{"compound": "Hf2 Mg1 Mn1 O6", "space_group": "No. 146", "system": "(10-11) slab", "method": "r2SCAN+U", "remark": "with the H2O and NH3 split", "adsorption energy difference (H2O minus NH3) at a metal or metalloid cation site [eV]": -0.68}
{"compound": "Mn4 O15 Sr7", "space_group": "No. 14", "system": "(100) slab", "method": "r2SCAN+U", "remark": "with the H2O and NH3 split", "adsorption energy difference (H2O minus NH3) at a metal or metalloid cation site [eV]": -0.77}
{"compound": "Sr2NiMoO6", "space_group": "I4/m", "system": "(100) surface, on: cation", "method": "r²SCAN", "remark": "with the H2O and NH3 split", "adsorption energy difference (H2O minus NH3) at a metal or metalloid cation site [eV]": -0.90}
{"compound": "inverse trirutile Cr2WO6", "space_group": "No. 136", "system": "(110) slab, on: cation, u: Cr 0 W 0", "method": "r2SCAN+U with 0 eV on Cr and 0 eV on W", "remark": "with the H2O and NH3 split", "adsorption energy difference (H2O minus NH3) at a metal or metalloid cation site [eV]": -0.35}
{"compound": "Ba2U2O7", "space_group": "Imma", "system": "(001) surface", "method": "r²SCAN", "remark": "with the H2O and NH3 split", "adsorption energy difference (H2O minus NH3) at a metal or metalloid cation site [eV]": -0.75}
{"compound": "Lu2Ru2O7", "space_group": "Fd-3m", "system": "(211) surface, on: cation", "method": "r²SCAN", "remark": "with the H2O and NH3 split", "adsorption energy difference (H2O minus NH3) at a metal or metalloid cation site [eV]": 0.71}
{"compound": "In3 O6 V1", "space_group": "No. 206", "system": "(111) slab, on: cation", "method": "r2SCAN+U", "remark": "with the H2O and NH3 split", "adsorption energy difference (H2O minus NH3) at a metal or metalloid cation site [eV]": 0.45}
{"compound": "Ca1 Mn1 O6 Zr2", "space_group": "No. 146", "system": "(10-11) slab, on: cation", "method": "r2SCAN+U", "remark": "with the H2O and NH3 split", "adsorption energy difference (H2O minus NH3) at a metal or metalloid cation site [eV]": -0.88}
{"compound": "YMoO3", "space_group": "Pnma", "system": "(100) surface, on: cation", "method": "r2SCAN+U", "remark": "with the H2O and NH3 split", "adsorption energy difference (H2O minus NH3) at a metal or metalloid cation site [eV]": -0.58}